DFT results

compound, space group, system, expt., theory, remark, result
YCuSi, Pmmm, "Sb on the Si site (SbSi), 1 in every 8 substituted", -, DFT (r2SCAN), -, N(E) within ~0.4 eV of EF 0.442 states/eV per atom
CoTeO₃, Pnma, -, -, DFT (PBEsol), not the ground state, volume per atom 11.5 Å3/atom
ZrS₃, P2₁/m, "Al on the S site (AlS) (site 2 of 3), 1 in every 36 substituted", -, rVV10, doubtful, net magnetic moment of the simulation cell (spin only) 0.439 Bohr magnetons; largest on-site spin moment 0.052 Bohr magnetons
CuFeI₄, C2, "neutral Cu vacancy (VCu), 36-atom host supercell", -, DFT (r2SCAN), doubtful, net magnetic moment of the simulation cell (spin only) 0.000 Bohr magnetons; largest on-site spin moment 3.550 Bohr magnetons
Ba₃LaO₄, I4/mmm, "(100) surface plane, t_film = 13.4 Å", -, N12, -, work function φ 2.15 eV
laurionite-type HPbOI, -, "(010) surface plane, t_film = 8.3 Å", -, hybrid DFT (HSE06), -, calculated lowest direct band-gap energy E_dir 3.728 eV
Fr₂Cs₂CuBr₃, Cmmm, -, -, MS1, -, ΔEf -1.30 eV atom⁻¹
Ti₄GeSb₇, Pm, "neutral Sb vacancy (VSb) (site 3 of 7), 24-atom host supercell", -, DFT (r2SCAN), -, N(E) within ~0.4 eV of EF 0.513 states/eV per atom
Zr₈Bi, I4/mmm, "(001) surface plane, t_film = 8.4 Å", -, r2SCAN+SOC, -, N(E) within ~0.2 eV of EF 1.381 states/eV per atom
Hf₂ZrC₃, I4/mmm, -, -, rMS-RPBEl, -, N(E) within ~0.2 eV of EF 0.133 states/eV per atom
ordered Cd₀.₇₅Zn₀.₂₅Te, Pm, "Bi on the Cd site (BiCd) (site 1 of 3), 1 in every 12 substituted", -, PET-OMat-S+D3(BJ) (machine-learned potential), -, energy of substitution 1.56 eV
HfTa₄Si₃, I4/mcm, "(101) surface plane, t_film = 4.5 Å", -, hybrid DFT (HSE06), -, N(E) within ~0.2 eV of EF 0.393 states/eV per atom
La₄Ag₃Cu, P4/mmm, -, -, EV93, -, N(E) within ~0.4 eV of EF 1.114 states/eV per atom
Sc3CoAg2, Cmmm, -, -, SevenNet-l3i5 (machine-learned potential), -, G_VRH 21.20 GPa; Hill-averaged Young's modulus 58.76 GPa; Poisson's ratio from the Hill-averaged bulk and shear moduli 0.386; vL (polycrystal) 4.344 km s⁻¹; transverse sound velocity vt of the polycrystalline aggregate 1.872 km s⁻¹; elastic Debye temperature θD 237.1 K
Sn2Ge3, I41, -, -, vdW-DF3-opt1, -, N(E) within ~0.4 eV of EF 0.067 states/eV per atom
Nb3B4, Immm, "(100) surface, 4.7 Å film", "bulk Nb3B4 (Immm): band gap = 0 eV (metallic, no gap)", r2SCAN+SOC, -, calculated VBM–CBM gap 0.00 eV
Sc₂Pd₂Ag, P4/mbm, "neutral B in an interstitial position (Bᵢ), 30-atom host supercell", -, hybrid DFT (HSE06), -, N(E) within ~0.4 eV of EF 0.465 states/eV per atom
Hf₂ZnN, R3̄m, -, -, hybrid DFT (HSE06), doubtful: it includes the strain energy of another functional's geometry, ΔEf -0.99 eV atom⁻¹
HfTaVC₂, R3m, "(112̄0) surface plane, t_film = 9.3 Å", -, HSE03, -, work function φ 3.25 eV
orthorhombic antiperovskite Ba₃GeO, -, -, -, DFT (PBEsol), -, volume per atom 29.8 Å3/atom
Mn₄FeNi₅, P4/mmm, "(110) surface plane, t_film = 7.7 Å", -, DFT (PBEsol), -, surface energy 2.15 J m-2
Mg₁₄CuAl, P6̄m2, "neutral Al on the Mg site (AlMg) (next to 1 Al, 1 Cu and 10 Mg), 48-atom host supercell", -, DFT (r2SCAN), -, N(E) within ~0.4 eV of EF 0.334 states/eV per atom
LaNiO3, R-3c, "V substituting for Ni, 1 in 8", -, DFT (LDA), doubtful, N(E) within ~0.4 eV of EF 0.351 states/eV per atom
YSc2Pd4In, R-3m, -, -, hybrid DFT (HSE06), -, calculated VBM–CBM gap 0.00 eV